Simulation summary

Task: estimate the PBEsol+DMFT result for a neutral Ga-on-Se antisite (next to 1 Co, 1 Ga and 2 V) in V3CoGaSe8 (space group R3m) (26-atom cell).
Answer: largest lasting moment of a d shell in the paramagnet 0.935 μB and largest instantaneous moment of a d shell 2.024 μB

Q: What does PBEsol+DMFT give for a vanadium-for-titanium substitution in anti-rutile Ti2N (doped with 12.5% vanadium)?
A: The largest lasting moment of a d shell in the paramagnet is 0.197 μB and the largest instantaneous moment of a d shell is 1.919 μB.